Ge₃Se₅Sn₃Te (C2/m) / PET-OMAD-S (machine-learned potential) / volume 24.7 Å³/atom
MoWZr₂ (P4mm) / PBEsol / volume 18.4 Å³/atom